DFT results

| Compound | System | Functional | Remark | Energy with respect to the bulk monoclinic (P21/c) phase and isolated H2O at 0 K [meV per cation] |
|---|---|---|---|---|
| unsupported (100) nanosheet comprising 4 cationic layers of orthorhombic Pca21-Hf0.5Zr0.5O2 | c as the polar axis, Hf layers alternating with Zr layers, each surface carrying 2 adsorbed H2O per 26 Å² | one-shot HSE06 on r²SCAN+rVV10 orbitals and geometries | not checked against measurements | 69.2 |